First-principles data

Formula & Symmetry & System & Theory & Remark & Result \\
\hline
tetragonal CaNNi & P42/mmc & single-crystalline, specularity parameter p = 0, average over crystal orientations & r2SCAN + a Boltzmann size-effect model & not checked against measurements; its bulk resistivity comes from a calculation that missed its lab check & electrical resistivity as a 5 nm thin film at 295 K 188 μΩ·cm; electrical resistivity as a 10 nm thin film at 295 K 119 μΩ·cm; electrical resistivity as a 20 nm thin film at 295 K 80.6 μΩ·cm; electrical resistivity as a 50 nm thin film at 295 K 55.0 μΩ·cm \\
D011 Al3Ni & - & monocrystalline with (110) top facet, current flow along [001], zero surface specularity & r2SCAN + a Boltzmann size-effect model & not checked against measurements; its bulk resistivity comes from a calculation that missed its lab check & electrical resistivity as a 5 nm thin film at 295 K 29.4 μΩ·cm; electrical resistivity as a 10 nm thin film at 295 K 22.4 μΩ·cm; electrical resistivity as a 20 nm thin film at 295 K 18.6 μΩ·cm \\